Simulation summary

Q: What does r2SCAN give for an O atom (bonded to 1 In and 3 Zn; 3.47 Å from the defect) at an O vacancy (charge +2; the missing O was bonded to 1 Ga and 3 Zn; nearest metals Zn at 2.3 Å, Zn at 2.5 Å, Zn at 2.6 Å, Ga at 2.8 Å and Zn at 3.2 Å) in amorphous In-Ga-Zn oxide (In:Ga:Zn = 1:3:6) (remark: not checked against measurements; a learned potential made the glass; includes a lasting rearrangement of the glass; without the cell's charged background, about 0.2 eV higher per unit of positive charge; with the core hole its sign may differ)?
A: The initial-state oxygen 1s core-electron binding energy minus its mean value in the film without defects is 0.90 eV and the O 1s binding energy shift in the initial-state approximation, relative to the same atom without the defect is 0.18 eV.

Task: estimate the LAK on r²SCAN geometries result for an O atom (bonded to 3 Ga; 2.51 Å from the defect) at an O vacancy holding one H (charge -1; as H on metal; the missing O was bonded to 1 In and 2 Ga; nearest metals Ga at 1.6 Å, In at 1.7 Å, Ga at 2.2 Å, Ga at 3.3 Å and In at 3.4 Å) in amorphous InGaO_x (In/Ga = 1/5) (remark: such values missed their lab check; a learned potential made the glass; metals trap two of the electrons, and in HSE06 such forms are almost never as stable as charge +1; includes a lasting rearrangement of the glass).
Answer: ¹⁷O QCC (C_Q) 3.95 MHz

Task: estimate the rev-vdW-DF2 on r²SCAN+rVV10 geometries result for one NH3 molecule in a-SiOₓ (x = 1.5, Si44O66 model) (at one cell's bottleneck, in a ring of 7 Si and 5 O atoms, centred 1.57 Å from the nearest atom of the undisturbed glass, closest contact H to O 1.80 Å) (remark: not checked against measurements; the glass is a bond-switching model; for the intact gas, which may also react with the glass; a lower path may be missing).
Answer: permeation barrier (highest point on the lowest-barrier path through the glass, relative to the free gas) 0.85 eV and activation energy for diffusion, from the most stable site to the top of the easiest path through the glass 1.47 eV

Q: What does HSE06 give for Hf incorporated on the Al sublattice paired with an Al vacancy in θ-Al2O3 (charge +1, spin 3/2, on the Al site with 4 O at a mean 1.77 Å and the Al site with 4 O at a mean 1.77 Å, about Cs symmetry, nucleus: Al with 6 O at 1.81 to 2.01 Å, 3.51 Å from the atom with the most spin) (remark: the ground state is unsure; the isotropic part lacks core polarization)?
A: The smallest-magnitude principal value of the ²⁷Al hyperfine tensor is -6.43 MHz, the principal ²⁷Al hyperfine coupling of second-largest magnitude is -7.66 MHz and the largest-magnitude principal value of the ²⁷Al hyperfine tensor is -8.17 MHz.

Task: estimate the r²SCAN ΔSCF on r²SCAN+rVV10 geometries result for a Cl atom (bonded to Mo) of intact adsorbed MoOCl4 on bare C54-TiSi2(001) (coverage 0.64 per nm²) (remark: not checked against measurements; the thin slab distorts; the surface is metastable, as it has a lower form; partly dissociated, with a bond stretched by over 18%; at best metastable, as a reacted form is lower; a charge-transfer final state, so the main line may lie higher).
Answer: ΔBE(Cl 2p3/2) vs. Cl bonded to Mo in MoOCl4(g) (adsorbate-free surface work function Φ added) -5.06 eV and Cl 2p3/2 BE shift due to final-state effects, referenced to Cl bound to Mo in MoOCl4 vapor (WF of the adsorbate-free surface added to the BE) -1.78 eV

Q: What does PBEsol on HSE06 geometries give for interstitial Cl in diamond cubic Si in Fd-3m (charge 0, spin 1/2, about C2 symmetry, nucleus: Si with 1 Cl at 2.17 Å and 3 Si at 2.31 to 2.37 Å, with the most spin, mean of 2 alike) (remark: the cell is far too small for this state; sensitive to the k-mesh; the isotropic part lacks core polarization)?
A: The ²⁹Si a_iso is -62.5 MHz and the anisotropic part b of the silicon-29 hyperfine interaction (where A∥ = a + 2b) is -4.54 MHz.

Q: What does HSE06 ΔSCF on r²SCAN+rVV10 geometries give for an N atom (bonded to 2 C and Hf, and to Si of the surface) of intact adsorbed Hf(NEtMe)4 on amorphous SiO2 bearing 4.1 fluorine atoms per square nanometer (at a coverage of 0.69/nm²) (remark: not checked against measurements; one small patch, and a learned potential made the glass; the surface is metastable, as it has a lower form)?
A: The N 1s core-level shift relative to N bonded to 2 C and one Hf in gas-phase Hf(NEtMe)4 is 2.05 eV.

Q: What does LAK on r²SCAN geometries give for an O atom (bonded to 3 In and 1 Zn; 3.76 Å from the defect) at an O vacancy holding one H (charge +1; as H on metal; the missing O was bonded to 2 In and 2 Zn; nearest metals Zn at 2.2 Å, Zn at 2.3 Å, In at 2.3 Å, In at 2.6 Å and In at 3.0 Å) in amorphous InZnO_x (In/Zn = 2/1) (remark: such values missed their lab check; a learned potential made the glass)?
A: The ¹⁷O QCC (C_Q) is -3.34 MHz.

Task: estimate the PBE0-D3(BJ)//ωB97X-D3(BJ) result for gaseous La(OAc)3 (name: tris(acetato)lanthanum) (remark: not checked against measurements; the ion is at best metastable).
Answer: EA_adiab -0.10 eV and VDE of the anion 0.66 eV

Q: What does r2SCAN give for an O atom (bonded to 2 In and 2 Ga at 1.87 to 2.56 Å) in amorphous InGaO_x (In/Ga = 1/1) (melt-quench model no. 5, without defects) (remark: such values missed their lab check; a learned potential made the glass; the sign means little, as η is near 1)?
A: The ¹⁷O QCC (C_Q) is -2.98 MHz and the asymmetry parameter of the nuclear quadrupole interaction is 0.93.

Task: estimate the r²SCAN+rVV10//rev-vdW-DF2 result for SiH3N(CH3)2(ads) on TaSi2(10-12) (Si-term., 7.9 CH3/nm² preadsorbed) (A = 1.53 nm²) (remark: the same calculation in rev-vdW-DF2 missed its lab check on clean surfaces; the surface itself rearranges; an adsorbed state may be short-lived; it may split as it lands; the layer has a lower arrangement that the search missed).
Answer: adsorption energy E_ads (negative = bound) -0.49 eV

Task: estimate the harmonic transition-state theory on RPBE//rev-vdW-DF2 result for SiH3Cl* → SiH2Cl* + H* on Ru/Si-terminated CsCl-type RuSi(110) with 14.4 Si/nm² preadsorbed (A = 0.97 nm²).
Answer: log10 γ at 300 °C, γ = reaction probability per gas-surface collision -12.7